DFT results

Compound; Symmetry; Case; Method; Remark; Result
IrSi; Pnma; interstitial He, most stable site, He next to 4 Si and 5 Ir, He taken from He gas; r2SCAN+rVV10 on rescaled r2SCAN geometries; not checked against measurements; "solution energy E_sol excluding zero-point energy 3.45 eV; solution energy including r2SCAN zero-point energy 3.59 eV"
Ni2Al3; P-3m1; interstitial N, most stable site, N taken from N2 gas; PBEsol on rescaled r2SCAN geometries; "not checked against measurements; the lowest interstitial has a host atom off its site, which may take a high barrier to reach; in the undisturbed crystal it would dissolve less, bind to vacancies more strongly and perhaps move faster"; "solution energy E_sol excluding zero-point energy 0.57 eV; solution energy including r2SCAN zero-point energy 0.58 eV"
RuTi; Pm-3m, cubic; substitutional Ta on the Ti site; r2SCAN; not checked against measurements; defect formation energy of dissolved Ta, chemical potentials fixed by bulk Ta and bulk Ti 0.66 eV
NiAl; Pm-3m; I trapped at a vacancy of Al, I next to 8 Ni and 6 Al, including the vacancy's formation, I taken from HI with release of H2, removed Al referred to the pure element; r2SCAN+rVV10 on rescaled r2SCAN geometries; not checked against measurements; "solution energy E_sol excluding zero-point energy 5.10 eV; solution energy including r2SCAN zero-point energy 5.12 eV"
V2N; P-31m, trigonal; substitutional Pd on the vanadium site; RPBE on r2SCAN geometries; not checked against measurements; defect formation energy of dissolved Pd, chemical potentials fixed by bulk Pd and bulk V 2.81 eV
Ti2N; P4_2/mnm, tetragonal; substitutional Hf on the Ti site; PBEsol on r2SCAN geometries; not checked against measurements; defect formation energy of dissolved Hf, chemical potentials fixed by bulk Hf and bulk Ti 0.49 eV
NbC; Fm-3m, cubic; substitutional Sb on the Nb site; optB86b-vdW on r2SCAN geometries; not checked against measurements; defect formation energy of dissolved Sb, chemical potentials fixed by bulk Sb and bulk Nb 5.97 eV
NbSi2; P6222; Pd on Si's site, rich limits set by the pure elements or spontaneous vacancies, ignoring other compounds; PBEsol on r2SCAN geometries; not checked against measurements; "Pd impurity formation energy in the Nb-rich limit, referenced to bulk Pd 0.19 eV; Pd impurity formation energy in the Si-rich limit, referenced to bulk Pd 1.18 eV"
RhSi; Pnma, orthorhombic; Mo interstitial; PBEsol on r2SCAN geometries; "not checked against measurements; it pushes an atom of Rh off its site"; E_sol(Mo) vs. bulk Mo 4.28 eV
added Ru atom in a-TeO2; -; q = +4 e, Fermi level in mid-gap, arithmetic mean over the global-minimum sites of the cells; PBEsol on r2SCAN geometries; "not checked against measurements; a learned potential made the glass"; "incorporation energy with respect to bulk Ru 2.16 eV; solution energy referenced to the isolated Ru atom -5.60 eV"
GeO2 with an amorphous structure; -; one H2 molecule, lowest-energy interstitial site of one cell, centre 3.03 Å from the nearest pristine host atom, shortest contact with the host H···O 2.83 Å; r2SCAN on r2SCAN+rVV10 geometries; "not checked against measurements; a learned potential made the glass"; incorporation energy E_inc (free-gas reference, negative means bound) -0.04 eV
Ni3Si; Pm-3m, cubic; substitutional Ta on the Si site, chemical potentials bounded by the elemental phases or spontaneous vacancy formation, competing compounds not considered; PBEsol on r2SCAN geometries; not checked against measurements; "Ta impurity formation energy in the Ni-rich limit, referenced to bulk Ta -1.26 eV; Ta impurity formation energy in the Si-rich limit, referenced to bulk Ta 0.85 eV"
Ti2AlC; P63/mmc; La on Al's site; r2SCAN; not checked against measurements; defect formation energy of dissolved La, chemical potentials fixed by bulk La and bulk Al 2.02 eV
Mo2C; Pbcn, orthorhombic; Au interstitial; PBEsol on r2SCAN geometries; not checked against measurements; E_sol(Au) vs. bulk Au 6.89 eV
HfN; Fm-3m, cubic; substitutional Fe on the N site, chemical potentials bounded by the elemental phases or spontaneous vacancy formation, competing compounds not considered; optB86b-vdW on r2SCAN geometries; not checked against measurements; "Fe impurity formation energy in the Hf-rich limit, referenced to bulk Fe 2.61 eV; Fe impurity formation energy in the N-rich limit, referenced to bulk Fe 4.27 eV"
TaN; P-62m; interstitial Al; PBEsol on r2SCAN geometries; "not checked against measurements; may not be converged with the cell's size"; E_sol(Al) vs. bulk Al 7.97 eV
added Co atom in a-AlN; -; in the 0 charge state, mean over the most stable site of each cell; r2SCAN; "not checked against measurements; a learned potential made the glass"; "incorporation energy with respect to bulk Co 1.72 eV; solution energy referenced to the isolated Co atom -2.91 eV"
TiTaN2; I4_1/amd, tetragonal; substitutional Sb on the N site, ordered alloy; r2SCAN; not checked against measurements; defect formation energy of dissolved Sb, chemical potentials set by bulk Sb and N2 10.04 eV
TiSi; Pnma, orthorhombic; substitutional Be on the Si site; optB86b-vdW on r2SCAN geometries; not checked against measurements; defect formation energy of dissolved Be, chemical potentials fixed by bulk Be and bulk Si 0.79 eV
added La atom in a-Ru72B28; -; optimized from starting points in the largest free-volume pockets, avg. over sites; r2SCAN; "not checked against measurements; a learned potential made the glass"; incorporation energy with respect to bulk La 0.64 eV
Ti2AlN; P6_3/mmc, hexagonal; V_N–Cl complex, Cl coordinated by 6 Ti, vacancy formation energy included, Cl referenced to Cl2 gas and removed N to elemental N; PBEsol on rescaled r2SCAN geometries; not checked against measurements; "solution energy E_sol excluding zero-point energy 4.33 eV; solution energy including r2SCAN zero-point energy 4.38 eV"
added Mo atom in a-GeS2; -; in the 0 charge state, mean over the most stable site of each cell; r2SCAN+rVV10 on r2SCAN geometries; "not checked against measurements; a learned potential made the glass; the guest binds to a flaw of the glass in some cells"; "incorporation energy with respect to bulk Mo -0.42 eV; solution energy referenced to the isolated Mo atom -6.41 eV"
RhAl; Pm-3m, cubic; substitutional La on the Al site; optB86b-vdW on r2SCAN geometries; not checked against measurements; defect formation energy of dissolved La, chemical potentials fixed by bulk La and bulk Al 3.27 eV
added Co atom in a-As2Se3; -; q = +1 e, Fermi level in mid-gap, arithmetic mean over the global-minimum sites of the cells; DD-PBE0 on r2SCAN geometries; "not checked against measurements; a learned potential made the glass; the guest binds to a flaw of the glass in some cells"; solution energy referenced to the isolated Co atom -4.08 eV
As2Se3 with an amorphous structure; -; one Ar atom, lowest-energy interstitial site of one cell, centre 2.83 Å from the nearest pristine host atom, shortest contact with the host Ar···Se 3.26 Å; rev-vdW-DF2 on r2SCAN+rVV10 geometries; "not checked against measurements; a learned potential made the glass"; incorporation energy E_inc (free-gas reference, negative means bound) 0.01 eV
TaSi2; P6_222, hexagonal; Cr interstitial; optB86b-vdW on r2SCAN geometries; not checked against measurements; E_sol(Cr) vs. bulk Cr 2.79 eV
added Co atom in a-Na2Si2O5; -; q = +2 e, Fermi level in mid-gap, arithmetic mean over the global-minimum sites of the cells; PBEsol on r2SCAN geometries; "not checked against measurements; a learned potential made the glass"; "incorporation energy with respect to bulk Co 2.21 eV; solution energy referenced to the isolated Co atom -3.61 eV"
TiAlN2; I4_1/amd, tetragonal; Be interstitial, ordered alloy; PBEsol on r2SCAN geometries; not checked against measurements; E_sol(Be) vs. bulk Be 4.13 eV
VC; Fm-3m, cubic; V_C–B complex, B adjacent to 6 V, counting the cost of creating the vacancy, α-rhombohedral boron as B source, pure C as sink for the removed atom; PBEsol on rescaled r2SCAN geometries; "not checked against measurements; run without spin, though r2SCAN would give the crystal moments"; solution energy E_sol excluding zero-point energy 0.17 eV
Pd2Si; P-62m, hexagonal; substitutional Sn on the Si site, most favorable crystallographically distinct site, rich conditions limited only by the pure elements or spontaneous vacancies, no other intermetallics or compounds included; PBEsol on r2SCAN geometries; not checked against measurements; "Sn impurity formation energy in the Pd-rich limit, referenced to bulk Sn -1.63 eV; Sn impurity formation energy in the Si-rich limit, referenced to bulk Sn 0.66 eV"
an extra Ag atom in amorphous Al2O3; -; charge -1, Fermi level at mid-gap, mean over cells' lowest sites; r2SCAN; "not checked against measurements; a learned potential made the glass; the glass settled further in some cells"; "incorporation energy with respect to bulk Ag 3.60 eV; solution energy referenced to the isolated Ag atom 0.73 eV"
Ti2CN; I41/amd; Mn on C's site, an ordered alloy; RPBE on r2SCAN geometries; not checked against measurements; solution energy of Mn relative to bulk Mn and diamond 5.52 eV